Calculated properties

Q: What does GFN1-xTB (tight binding) give for ordered Al0.5In0.5P in #115?
A: The energy of mixing from InP and AlP in the F-43m structure is -192.9 meV/atom.